First-principles data

formula; space group; method; refractive index; birefringence; measured
Ca3Cu2Zn2P4; P-3m1; r²SCAN, of the electrons alone, at long wavelengths; 3.255; 0.256; -
gallium antimonide; -; r²SCAN, of the electrons alone; 3.954; 0.000; refractive index 3.82 (zincblende, 298 K)
monoclinic Hf3SiO8; #8; r²SCAN, of the electrons alone, at long wavelengths; 2.085; 0.057; -
orthorhombic lanthanum sulfide bromide; #62; r²SCAN, of the electrons alone, at long wavelengths; 2.366; 0.021; -